V_O + H near the interface of amorphous Al2O3 on beta-Ga2O3(-201) (1.4 Å into the a-Al2O3 from interface 1) was studied in HISS (remark: one site in one model; the passivant doesn't stay bonded at the defect; its depth differs with its charge; the same calculation in HSE06 missed its lab check), where its transition level above valence band of β-Ga2O3 (+3/+1) equals 3.91 eV.

Within rev-vdW-DF2, the CH3CHO/Ni(111) adsorption system (remark: this method missed its lab check on binding energies) is found to have a harmonic free energy of adsorption at 10 Pa (200 °C) of 0.47 eV, a harmonic free energy of adsorption at 10 Pa (300 °C) of 0.74 eV and a harmonic free energy of adsorption at 10 Pa (400 °C) of 1.01 eV.

Within DFT (r2SCAN), Pca2₁ ZrO2 with 12.5% Ti on the cation sites (-2% biaxial strain relative to the polar phase's (001) plane, lowest-energy orientation for this phase, one Zr28Ti4O64 SQS cell) (remark: not checked against measurements) is found to have a calculated band gap (counting any defect levels) of 3.39 eV.

An Y–Al defect pair (Y_La–Al_La) in hexagonal La2O3 (charge -1, spin 1/2, about Cs symmetry, nucleus: Y with 7 O at 2.20 to 2.99 Å and 1 Al at 3.19 Å, part of the defect and with the most spin) was studied in DD-PBE0 on HSE06 geometries, where its net spin on the atom (in its Voronoi cell) equals 0.108 electrons.

A Hf dopant on a Mg site in periclase (MgO) (defect charge +1, spin moment 1 μ_B, 1×10²⁰ defects per cm³, 300 K, BTE-RTA, phonon-electron scattering not included) was studied in r2SCAN + T-matrix and Boltzmann transport (remark: this method missed its lab check on dopants that give free carriers; the defect's scattering is probably a little low; leaves out scattering by the defect's spin or reorientation), where its phonon frequency (below which 50% of the heat is carried) equals 7.0 THz and its phonon mean free path (below which 50% of the heat is carried) equals 16 nm.

A Ga–Ga defect pair (Ga_Si–Ga_Si) in 4H-CSi (4H polytype, charge -1, spin 1/2, on the hexagonal site of Si and the hexagonal site of Si, about Cs symmetry, nucleus: C with 2 Si at 1.82 to 1.83 Å and 2 Ga at 2.01 to 2.03 Å, with the most spin) was studied in r2SCAN on HSE06 geometries (remark: in a test radical the isotropic part was over 25% off the all-electron value), where its isotropic ¹³C hyperfine coupling a equals 43.4 MHz and its axial ¹³C hyperfine coupling b (A∥ = a + 2b) equals 29.6 MHz.

Within RPBE//r2SCAN+rVV10, the reaction Al* + 3 F* + NH3(g) → Al vacancy + AlF2(NH2)(g) + HF(g) at a top Al atom (originally bonded to 6 F) on sixfold-coordinated site on the α-AlF3 (01-12) surface (cell area 1.92 nm²) (remark: r2SCAN+rVV10 missed its lab check on which materials etch) is found to have an overall reaction energy per atom removed of 4.17 eV.

A Ga atom (bonded to 4 O at 1.80 to 1.96 Å) in amorphous In-Ga-Zn-O (In:Ga:Zn = 1:1:2) (quenched structure 7, no defects) was studied in DFT (r2SCAN) (remark: such values missed their lab check; a learned potential made the glass), where its quadrupole coupling C_Q of ⁷¹Ga equals 22.1 MHz and its field-gradient asymmetry η equals 0.67.

Substitutional In on the Ta site at the 1/2⟨111⟩ edge dislocation in Ta (#229) (slip vector 1/2⟨111⟩ on (110), line sense along ⟨112⟩, one defect per 8.0 Å of dislocation length) was studied in RPBE on PBEsol geometries (remark: the same calculation in r2SCAN missed its lab check), where its binding energy to the dislocation (positive if they attract) equals 0.20 eV.

Within hybrid DFT (HSE06), C_O defect near the interface between amorphous Al2O3 and the amorphous InGaZnO4 beneath it (0.1 Å into the a-InGaZnO4 from interface 2) (remark: one site in one model; shallow levels aren't counted; includes a wider rearrangement of the stack; its depth differs with its charge) is found to have a stable charge across the gap of amorphous InGaZnO4 of 6 e.

The band of the Hf-O stretch of O bonded to two Al and Hf (mixed with the Al-O stretch of O bonded to two Al and Hf; one mode per cell) at the reacting site before the step O-HfCl3* + H2O → O-HfCl2(OH)* + HCl (earlier: HfCl4 binds at O-H and loses Cl as HCl) on surface-hydroxylated α-Al2O3(0001) with bridge-bonded OH at an areal density of 15.3 nm⁻² (simulation cell of 1.4 nm²) was studied in rev-vdW-DF2 (remark: such values missed their lab check in r2SCAN+rVV10), where its harmonic wavenumber equals 736 cm-1.

Within RPBE//r2SCAN+rVV10, the etch step (*CH2)SiF3 + HF(g) + NH3(g) → *CH3 + NH3(g) + SiF4(g) (HF breaking the last Si-C back bond, with NH3 as the proton's relay) on low-cristobalite SiO2(101) carrying 4.9 single silanol (≡Si–OH) sites per nm² (in-plane cell area of 1.63 nm²) (remark: not checked against measurements) is found to have a reaction energy (from the separated reactants to the separated products) of -1.28 eV, a reaction energy (from the separated reactants to the separated products, at the best site found) of -1.28 eV, a reaction energy (from the separated reactants to the adsorbed products, before desorption) of -1.10 eV and a desorption energy of both gaseous products of -0.17 eV.

Within ωB97M-V/C-PCM//B3LYP-D4, the aqueous-phase reaction of H3PO4, aided by H3O⁺, with the silicon nitride model compound Si(NH2)F2-NHSiH3 to break the Si–N bond (reactants plus 3 explicit H2O, preformed etchant complex conc. 1 M, associative mechanism) (remark: this method missed its lab check) is found to have a Gibbs energy of the reactant complex relative to the separated reactants (25 °C) of 18.8 kJ/mol, a Gibbs energy of the first intermediate relative to the separated reactants (adduct, 25 °C) of -25.7 kJ/mol, a Gibbs energy of the second transition state relative to the separated reactants (H transfer, 25 °C) of -2.8 kJ/mol, a Gibbs energy of the second intermediate relative to the separated reactants (adduct, 25 °C) of -45.2 kJ/mol, a Gibbs energy of the third transition state relative to the separated reactants (Si-O forms, 25 °C) of -19.5 kJ/mol and a Gibbs energy of the third intermediate relative to the separated reactants (adduct, 25 °C) of -67.6 kJ/mol.

A hydroxyl's O at an O vacancy holding two H (charge +2) in amorphous In-Ga-Zn-O (In:Ga:Zn = 1:3:2) was studied in LAK ΔSCF on r2SCAN geometries (remark: a learned potential made the glass; without the cell's charged background, about 0.2 eV higher per unit of positive charge; some sites include a lasting rearrangement of the glass), where its core-level O 1s binding-energy shift (relative to its element's mean in the defect-free film, mean over 8 sites) equals 1.67 eV, its core-level O 1s binding-energy shift (relative to its element's mean in the defect-free film, lowest of 8 sites) equals 0.90 eV and its core-level O 1s binding-energy shift (relative to its element's mean in the defect-free film, highest of 8 sites) equals 2.46 eV.

Within hybrid DFT (HSE06), a vacancy–C defect pair (V_O–C_O) in baddeleyite-type HfO2 (on O bonded to 4 Hf at 2.20 Å on average and O bonded to 3 Hf at 2.08 Å on average, magnetization 1 μB per cell at charge +1 and 0 μB per cell at charge 0) (remark: one charge is never the lowest (negative U); such energies were too low in their lab check) is found to have a vertical emission energy if radiative (electron capture at charge +1) of 2.35 eV and a vertical photoionization energy (electron release from charge 0) of 4.42 eV.

Within LAK on r2SCAN geometries, an O atom (bonded to 1 In and 2 Ga; 2.82 Å from the defect) at an O vacancy with one H 4.1 Å away (charge +1; as H on metal; the missing O was bonded to 3 Ga; the metals nearest to the vacant site are Ga at 2.2 Å, Ga at 2.6 Å, Ga at 2.9 Å, Ga at 3.1 Å and Ga at 3.1 Å) in amorphous In-Ga oxide (In:Ga = 1:5) (remark: such values missed their lab check; a learned potential made the glass) is found to have a quadrupole coupling C_Q of ¹⁷O of 4.89 MHz.

the reaction AlFI3* → AlI3* + F* on Al-terminated D023-ZrAl3(110) was studied in rev-vdW-DF2 (remark: this method puts whole depositions too far uphill), where its reaction energy (each species adsorbed separately) equals -0.78 eV.

the reaction Ir(hfac)(CO)2* → Ir(hfac)(CO)* + CO* on Ir(211) precovered with 7.7 CO per nm² (1.82 nm² cell, hfac: hexafluoroacetylacetonate) was studied in harmonic transition-state theory on r2SCAN+rVV10//rev-vdW-DF2 (remark: the same calculation in rev-vdW-DF2 missed its lab check on clean surfaces' barriers; it may split as it lands; may be too fast, as any rise to the separated fragments isn't counted), where its log10 of the forward rate constant in s⁻¹ (200 °C) equals 11.2, its log10 of the forward rate constant in s⁻¹ (300 °C) equals 11.5 and its log10 of the forward rate constant in s⁻¹ (400 °C) equals 11.7.

Within r2SCAN+rVV10, one NH3 molecule in silicon-rich amorphous SiN:H network in which H makes up 13% of the atoms (Si52N56H16 cell) (at rest in the lowest-energy site of one cell, centered 2.3 Å from the nearest atom of the pristine glass, shortest H–H contact 1.85 Å) (remark: the glass is a bond-switching model; for the intact gas, which may also react with the glass) is found to have a harmonic wavenumber of the guest with the glass held still (7th highest mode) of 840 cm-1, a harmonic wavenumber of the guest with the glass held still (8th highest mode) of 810 cm-1, a harmonic wavenumber of the guest with the glass held still (9th highest mode) of 420 cm-1, a harmonic wavenumber of the guest with the glass held still (10th highest mode) of 360 cm-1, a harmonic wavenumber of the guest with the glass held still (11th highest mode) of 350 cm-1 and a harmonic wavenumber of the guest with the glass held still (12th highest mode) of 280 cm-1.

Sb on Al's site at the Al core of the 30° Shockley partial in AlSb (F-43m) (Burgers vector 1/6⟨112⟩, line along ⟨110⟩, glide plane (111), core structure: glide set, with its core atoms paired along the line, one defect per 17.5 Å of line) was studied in DFT (r2SCAN), where its distance from Sb to its nearest atom (at the core, charge +1) equals 2.77 Å, its Löwdin charge of Sb (at the core, charge +1) equals 0.12 e, its Hirshfeld moment of Sb (at the core, charge +1) equals 0.16 μB, its distance of its best site from the core's centre (charge +1) equals 0.5 Å and its excess Voronoi volume of its best site in the clean core (charge +1) equals -2.9 %.

The reaction B-O + HBr → B-Br + H-O of one molecule with one B-O bond in BPSG (Si28B6P4O75 model, Si:B:P = 14:3:2) (at one 1.35 Å bond selected for low product energy, attacked B coordinated by 3 O, leaving O by 1 B and 1 Si, B–O–Si angle 134°) was studied in transition-state theory on r2SCAN+rVV10 (remark: not checked against measurements; the glass is a bond-switching model; the attacked bond doesn't fully break; no tunnelling or back reaction), where its log10 of the prefactor in s⁻¹ (including the zero-point term, 900 °C) equals 12.5.

Vacancy-assisted K migration in Al3Ni2 (#164) (on the Al sublattice, in a pair with one Al vacancy) was studied in optB86b-vdW on r2SCAN geometries (remark: not checked against measurements; the host rearranges differently round the pair and the lone vacancy), where its solute-vacancy binding energy (positive if they attract) equals 3.28 eV.

The reaction Zr* + F* + Zn(C2H5)2(g) → Zr(C2H5)* + ZnF(C2H5)(g) at a top Zr atom (originally bonded to 6 F; already out on the surface, 6.4 Å from its lattice site) on F-covered monoclinic ZrO2(-111), 18.0 F atoms/nm² (on a reconstructed surface, cell area 1.33 nm²) was studied in RPBE//r2SCAN+rVV10 (remark: not checked against measurements; includes a rearrangement of the surface; the surface has many rebuilt forms, and lower ones may exist; the surface is metastable, as it has a lower form), where its reaction energy of the ligand's uptake equals 3.19 eV.

Within r2SCAN+rVV10 on rescaled rev-vdW-DF2 geometries, interstitial Cl in the subsurface of Co/Si-terminated CoSi(100) (Cl coverage of 1.3 atoms/nm², most favorable site 2.15 to 4.3 Å beneath the surface) (remark: the same calculation in rev-vdW-DF2 missed its lab check on pure metals; the slab may have a lower magnetic state; metastable, as a structure with a displaced host atom lies over 1 eV lower) is found to have an energy relative to Cl on the surface of 10.50 eV.